At the r²SCAN level, Ag5Se [P-62m, #189] shows a resistivity times mean free path along worst axis of 35.1 ×10⁻¹⁶ Ω m².

According to r²SCAN, Cr2CaP2 [I4/mmm, #139] has a resistivity times mean free path along worst axis of 57.2 ×10⁻¹⁶ Ω m².

At the r²SCAN level, GaZn2Fe6 [C2/m, #12] shows a resistivity times mean free path along worst axis of 13.5 ×10⁻¹⁶ Ω m² and a spin polarisation of current of 73 %.

According to r²SCAN, Fe3Cr5 [Cmmm, #65] has a resistivity times mean free path along worst axis of 121 ×10⁻¹⁶ Ω m².

At the r2SCAN+rVV10 level, LaBaS2 [R-3m, #166] shows a resistivity times mean free path along worst axis of 21.1 ×10⁻¹⁶ Ω m².

At the r²SCAN level, FeHfSb [P-62m, #189] shows a resistivity times mean free path along worst axis of 65.4 ×10⁻¹⁶ Ω m².

At the r²SCAN level, RuTa3Hf2 [P6_3/mmc, #194] shows a resistivity times mean free path along worst axis of 46.1 ×10⁻¹⁶ Ω m².

At the r²SCAN level, CuNbSi [I4/mmm, #139] shows a resistivity times mean free path along worst axis of 32.4 ×10⁻¹⁶ Ω m².

According to r²SCAN, PdNi15Ge4 [P4/mmm, #123] has a resistivity times mean free path along worst axis of 54.9 ×10⁻¹⁶ Ω m² and a spin polarisation of current of 28 %.

According to r²SCAN, RhCa3C4 [C2/m, #12] has a resistivity times mean free path along worst axis of 72.0 ×10⁻¹⁶ Ω m².

According to r²SCAN, Pt2V3Nb3 [Pmm2, #25] has a resistivity times mean free path along worst axis of 22.4 ×10⁻¹⁶ Ω m² and a spin polarisation of current of -7 %.

According to r²SCAN, Pd2LuEu [P4/mmm, #123] has a resistivity times mean free path along worst axis of 14.8 ×10⁻¹⁶ Ω m² and a spin polarisation of current of -14 %.

According to r2SCAN+rVV10, La3MgO [Cmmm] has a resistivity times mean free path along worst axis of 24.5 ×10⁻¹⁶ Ω m².

According to r²SCAN, ZnPdLa6 [I4/mmm, #139] has a resistivity times mean free path along worst axis of 88.9 ×10⁻¹⁶ Ω m².

At the r²SCAN level, Ru3Zr7 [P6_3mc, #186] shows a resistivity times mean free path along worst axis of 25.9 ×10⁻¹⁶ Ω m².

According to r²SCAN, Pt5Rh4Fe [Pmmm, #47] has a resistivity times mean free path along worst axis of 13.7 ×10⁻¹⁶ Ω m² and a spin polarisation of current of -1 %.

According to r²SCAN, Mg3In3Sn2 [Pmmm] has a resistivity times mean free path along worst axis of 12.2 ×10⁻¹⁶ Ω m².

According to r²SCAN, Zr2Al3C4 [P63/mmc] has a resistivity times mean free path along worst axis of 836 ×10⁻¹⁶ Ω m².

At the r²SCAN level, IrCuIn4 [P4/mmm] shows a resistivity times mean free path along worst axis of 11.8 ×10⁻¹⁶ Ω m².

According to r²SCAN, RhAg2SrF8 [P2/m, #10] has a resistivity times mean free path along worst axis of 105 ×10⁻¹⁶ Ω m² and a spin polarisation of current of -100 %.

At the r²SCAN level, Th2Zn17-type Al2Fe15Sm2 shows a resistivity times mean free path along worst axis of 20.5 ×10⁻¹⁶ Ω m² and a spin polarisation of current of 64 %.

At the r²SCAN level, Co6Y2La [P6/mmm, #191] shows a resistivity times mean free path along worst axis of 91.1 ×10⁻¹⁶ Ω m².

According to r²SCAN, RuY3B7 [Cmcm, #63] has a resistivity times mean free path along worst axis of 71.4 ×10⁻¹⁶ Ω m².

At the r²SCAN level, Ga6Fe6Ho [Immm, #71] shows a resistivity times mean free path along worst axis of 28.9 ×10⁻¹⁶ Ω m² and a spin polarisation of current of 67 %.

According to r²SCAN, PtMn3 [P6_3/mmc, #194] has a resistivity times mean free path along worst axis of 20.6 ×10⁻¹⁶ Ω m² and a spin polarisation of current of 3 %.

At the r²SCAN level, Zn2Zr13 [P-1, #2] shows a resistivity times mean free path along worst axis of 33.5 ×10⁻¹⁶ Ω m².

At the r²SCAN level, BaRuRhP2 [I-4m2] shows a resistivity times mean free path along worst axis of 60.8 ×10⁻¹⁶ Ω m².

According to r²SCAN, Zr2AlSi2 [Immm] has a resistivity times mean free path along worst axis of 20.9 ×10⁻¹⁶ Ω m².

At the r²SCAN level, Ba2CuAu3 [Fmmm] shows a resistivity times mean free path along worst axis of 37.5 ×10⁻¹⁶ Ω m².

According to r²SCAN, Ti5P3 [Pnma, #62] has a resistivity times mean free path along worst axis of 35.7 ×10⁻¹⁶ Ω m².

According to r²SCAN, Ga3InPd4La2 [P-4m2, #115] has a resistivity times mean free path along worst axis of 29.2 ×10⁻¹⁶ Ω m².

According to r2SCAN+rVV10, Po2Se3 [C2/m, #12] has a resistivity times mean free path along worst axis of 216 ×10⁻¹⁶ Ω m².